Mo (Im3̄m), (100) cleavage through a layer of substitutional Sn on Mo sites, 2.52 Sn atoms/nm² (1 per 4 primitive surface cells), charge-neutral supercell, cleaved between atomic layers 1.58 Å apart, Sn on the relaxed cleavage surface
functional: r²SCAN
remark: r2SCAN probably overstates the clean faces' magnetism
Bader charge of Sn: -0.27 e
shortest Sn-Mo distance: 2.938 Å
height of Sn above the outermost host atom: 0.51 Å

zinc-blende InP (F-43m), Mg on In's site next to Sn on In's site, charge 0, atom: Sn with 4 P at 2.50 to 2.53 Å, part of the defect
functional: r²SCAN
Bader charge of Sn (ground state): 1.01 e